Computed values

ordered Al0.375Ga0.625As in P1, no. 1, neutral As vacancy (site 5 of 8), 32-atom cell by PBE+D3 (remark: doubtful) → net μ_spin per cell 0.442 μB, largest on-site spin moment 0.086 μB
GaTe, neutral Te-on-Ga antisite in a sheet, under +2.4% of biaxial strain in its plane, 36-atom cell by PBE → net μ_spin per cell 1 μB, largest on-site spin moment 0.169 μB
TaNbO5 in P21/m, no. 11, neutral Ta vacancy, 28-atom cell by PBEsol → net μ_spin per cell 5 μB, largest on-site spin moment 0.610 μB
ordered Sn0.125Ge0.125Si0.75 in R3m, no. 160, neutral Sn vacancy, 32-atom cell by PBE (remark: doubtful: the moment doesn't fit the electron count, so bands are partly filled on this k-mesh) → net μ_spin per cell 0.518 μB, largest on-site spin moment 0.046 μB
Li2GeO3 in Cmc21, Al substituting for Ge, 1 in 6 by PBE → net μ_spin per cell 1 μB, largest on-site spin moment 0.308 μB
Bi2V2O7Cl in P1, middle pair by r2SCAN → net μ_spin per cell 2 μB, largest on-site spin moment 0.700 μB, binding energy Eb of the defect pair (negative for attraction) -0.073 eV
ordered YTa0.5Nb0.5O4 in C2, no. 5, substitutional Br impurity at the O site (site 1 of 4), 1 in 16 by LDA → net μ_spin per cell 1.001 μB, largest on-site spin moment 0.667 μB
Sr2TiFeO6 in P4/mmm, no. 123, substitutional Pt impurity at the Ti site, 1 in 4 by PBEsol (remark: doubtful) → net μ_spin per cell 14.37 μB